First-principles data

Compound; Symmetry; lab value; Method; Remark; Formation energy per atom [eV/atom]
Cd₅MgSSe₅; P3m1, no. 156; -; LDA; -; -0.7
Sr₂CaBN₃; P4/mmm, no. 123; -; MACE-MPA-0 (machine-learned potential); -; -1.0
Y3Ni; Cmcm; -; MACE-MPA-0 (machine-learned potential); -; -0.2
RhCuSn3; I4mm; -; PBEsol; -; -0.1
Nb7Sn; I4/mmm; -; PBEsol; -; -0.1
NbCo₂Fe; P4/mmm, no. 123; -; rVV10; not the ground state; -0.1
Pd5Si2; C2/c; -; MACE-MPA-0 (machine-learned potential); -; -0.6
Au3Al; Immm; -; PBEsol; -; -0.3
Pt₂IrNiSi₄; Pm, no. 6; -; LDA; doubtful: it includes the strain energy of another functional's geometry; -0.7
In₃B₂PAs₄; Imm2, no. 44; -; MACE-MPA-0 (machine-learned potential); -; 0.1
ZrTi2S; Cmcm; -; BEEF-vdW; -; -0.9
MnIr2Al4; R-3m; -; PBEsol; -; -0.7
V3HfCN3; P4/mmm; -; r2SCAN; -; -1.1
Sr₃CaZr₄O₁₂; P4̄2m, no. 111; -; PBEsol; -; -3.4
MgSn₂PbTe₄; P2/m, no. 10; -; HSE06; -; -0.5
CuPbOS; P4/nmm, no. 129; -; HSE06; doubtful: it includes the strain energy of another functional's geometry; -0.3
cubic perovskite BaMoO₃; Pm3̄m, no. 221; formation enthalpy -1234 kJ/mol; WC; doubtful: it includes the strain energy of another functional's geometry; -2.5
CaH₂ (calcium hydride); Fm3̄m, no. 225; CaH2 (Pnma): formation enthalpy -186 kJ/mol, or -0.643 eV/atom (298 K, standard heat of formation); PBEsol; -; -0.6
V4Mo3Fe; P4/mmm; -; SevenNet-0 (machine-learned potential); -; -0.2
HgZn₅Te₆; P3m1, no. 156; -; PBEsol+D3(BJ); doubtful: it includes the strain energy of another functional's geometry; -0.3
K8AgAuBr6; Immm; -; r2SCAN; -; -1.6
Ir7Fe2; P-31m; -; HSE06; "not the ground state; doubtful"; -0.1
Be₂Mg₃Se₂Te₃; R3m, no. 160; -; PBEsol; -; -0.7
CsVI6; F-43m; -; PBEsol; -; -0.8
SrCo₆As₂; P4/mmm, no. 123; -; PBEsol; -; -0.3
NbVCo₆; P6̄m2, no. 187; -; RPA@r2SCAN; doubtful: it includes the strain energy of another functional's geometry; -0.1
Ni₆AlS₂; I4mm, no. 107; -; PBEsol; -; -0.5
V₃IrRh; Cmcm, no. 63; -; optPBE-vdW; doubtful: it includes the strain energy of another functional's geometry; -0.3
Cs₂KInF₄; Cm, no. 8; -; WC; -; -2.6
Mg₂HgCdTe₄; P3m1, no. 156; -; r2SCAN; -; -0.7
CsK5As2; P3m1; -; PET-OMAD-S (machine-learned potential); -; -0.3
Nb2Co2GaAs; I-42d; -; TM; doubtful: it includes the strain energy of another functional's geometry; -0.5